Calculated properties

Crystal	Symmetry	System	Theory	Remark	Result
diamond-cubic germanium	-	complex formed by interstitial hydrogen and a single vacancy (Hᵢ–V_{Ge}), at the measured lattice, charge 0, spin 1/2, about Cs symmetry, nucleus: Ge with 4 Ge at 2.45 to 2.48 Å, 2.48 Å from the atom with the most spin, mean of 2 alike	r2SCAN on HSE06 geometries	probably depends on the cell's size; sensitive to the k-mesh	Voronoi spin population of the atom 0.040 electrons
InAl₃P₄	#215	iridium-on-indium substitution (Ir_{In}), ordered phase of the alloy	r²SCAN	this charge state isn't settled	Bader charge of the Ir atom in charge state 0 -0.13 e; Bader charge of the Ir atom in charge state -1 -0.17 e
F_O in a-InGaZnO₄ (cooling rate 3 K/ps)	-	-	HSE	a learned potential made the glass; not checked against measurements; some of the neutral vacancies are shallow in r2SCAN, and may ionise in a larger cell	standard deviation over sites of the Fermi level, counted upwards from the conduction band minimum, at which the ion takes two electrons and parts into a neutral O vacancy and a distant ion (charge +1) 0.21 eV
a-Al₂O₃/a-In₃GaZn₂O₈ stack	-	Ga atom (bonded to 4 O at 1.80 to 1.91 Å; 2.5 Å from the defect's centre; 0.5 Å into the amorphous In3GaZn2O8 from the interface) at an O vacancy with added F (charge +1; 1.8 Å into the amorphous Al2O3 from the interface) in a stack	HSE06 ΔSCF	atoms' shifts narrowly missed their lab check; one small model of the interface; includes a wider rearrangement of the stack	gallium 2p binding energy minus its average over the interior of the amorphous In₃GaZn₂O₈ lacking the defect 0.27 eV
hafnium dioxide (HfO₂)	#29	complex formed by interstitial hydrogen and a titanium-on-hafnium substitution (Hᵢ–Ti_{Hf}), charge -3, spin 1, about C1 symmetry, nucleus: Ti with 7 O at 2.18 to 2.41 Å, part of the defect and with the most spin	HSE	transition-metal guests' couplings missed their lab check; the electron may be partly the host's own; the orbital term is left out, and may be large	A_dip(⁴⁷Ti) (A∥ = A_iso + 2A_dip) -2.04 MHz
a-In-Zn-O (cation ratio In:Zn = 5:1)	-	Zn atom (bonded to 5 O; 2.67 Å from the defect) at interstitial H (charge -1; as H on metal; nearest metals In at 1.9 Å, In at 2.0 Å, Zn at 2.7 Å, In at 2.9 Å and In at 3.5 Å)	r²SCAN	such values missed their lab check; a learned potential made the glass; usually not the lowest form at this charge; includes a lasting rearrangement of the glass	⁶⁷Zn quadrupolar coupling constant C_Q -17.4 MHz; electric field gradient asymmetry parameter 0.78
rearranged form of amorphous SiO2 with F	-	one impact of a neutral 5 eV O atom, incident along the normal, on a line that passes 0.56 Å from F 1.4 Å below the top and 0.92 Å from Si 2.3 Å below the top, slab at 0 K, depths below the host's highest atom, negative above it	r2SCAN molecular dynamics	one trajectory, not a mean; a learned potential made the glass	depth of the projectile at t = 72.8 fs 1.50 angstrom; depth of the projectile at t = 88.6 fs 1.42 angstrom; depth of the projectile at t = 114.9 fs 1.22 angstrom; depth of the projectile at t = 139.1 fs 1.05 angstrom; depth of the projectile at t = 220.1 fs 1.10 angstrom; depth of the projectile at t = 261.8 fs 0.84 angstrom
F-43m AlSb containing 5.4×10²⁰ cm⁻³ of Sn_Al defects (3.12% of Al sites)	-	neutral dopants in a periodic supercell, lattice constants fixed at the undoped r2SCAN+rVV10 values, without SOC	LAK on r2SCAN geometries	not checked against measurements; its carriers are neither clearly free nor bound	VBM energy of the doped crystal relative to the pristine VBM, after alignment at the host cores -0.018 eV; spectral weight retained by the valence band edge 99 %; Sn contribution to the valence band maximum 1.0 %; minority-spin VBM minus majority-spin VBM 0.008 eV
OsAl	Pm-3m	antisite disorder, long-range order parameter 0.75, where 1 is ordered and 0 random, begun with parallel moments, atoms at rest, averaged over directions	PBEsol + Kubo-Greenwood	not checked against measurements; spin-orbit coupling, which is left out, would probably raise it; relaxed without spin	residual resistivity ρ_↑ of the spin channel parallel to the initial magnetic moments 290 μΩ·cm; single-spin-channel residual resistivity ρ0 (spin antiparallel to the initial magnetisation) 290 μΩ·cm
Ti interstitial in a-HfAl₂O₅	-	+4 charge state, Fermi level at the middle of the gap, averaged over supercells using the most stable site in each	DD-PBE0 on r2SCAN geometries	not checked against measurements; a learned potential made the glass; the glass settled further in some cells	E_sol (ref. free Ti atom) -8.34 eV
SnCl₄·CH₃C(O)OH adduct preceding gas-phase protolysis to Sn(CH₃C(O)O)Cl₃ and HCl	-	calculated as a singlet	PBE0-D3(BJ)//ωB97X-D3(BJ)	not checked against measurements	H − H(separated reactants) at 298 K -36.8 kJ mol⁻¹
amorphous In-Ga oxide (In:Ga = 1:1)	-	O atom (bonded to 3 In and 1 Ga at 2.08 to 2.25 Å), defect-free, quenched sample 6	LAK on r2SCAN geometries	such values missed their lab check; a learned potential made the glass; the sign means little, as η is near 1	¹⁷O C_Q -1.50 MHz